Computed values

## orthorhombic Al$_3$Ti$_2$Hf$_2$ (space group Cmmm, no. 65), neutral aluminum-on-titanium antisite ($\mathrm{Al_{Ti}}$), 28 atoms per supercell, pure elements as reference
hybrid DFT (HSE06) results
remark: doubtful: it includes the strain energy of another functional's geometry
defect formation energy: 0.7 eV

## akimotoite (magnesium metasilicate), iron dopant on a silicon site ($\mathrm{Fe_{Si}}$), 25% Fe substitution
DFT (r2SCAN) results
remark: doubtful: the run may have ended in a false, metastable or unconverged electronic or spin state
net spin moment of the cell: 4 μB
largest spin moment on one atom: 3.363 μB

## rhombohedral Ag$_2$Ba$_3$ (space group R-3, no. 148), lithium dopant on a silver site ($\mathrm{Li_{Ag}}$), sublattice concentration 1/12
hybrid DFT (HSE06) results
density of states within about 0.4 eV of the Fermi level: 0.869 states/eV per atom

## orthorhombic PtCaP (110) (space group Pmc2$_1$, no. 26), 7.7-Å-thick slab
HISS results
computed band gap: 0.4 eV